First-principles data

crystal  symmetry  theory  result
P4 Ru3  Pbam  r2SCAN+rVV10  density 6.96 g/cm³; energy above the lowest-energy combination of other phases 145 meV atom⁻¹; crystal binding energy relative to isolated atoms 5.42 eV/atom; electronic density of states at the Fermi level N(EF) 0.40 per eV per atom
Al1 Sb2 Zr2  Immm  r2SCAN+rVV10  E_form -0.57 eV/atom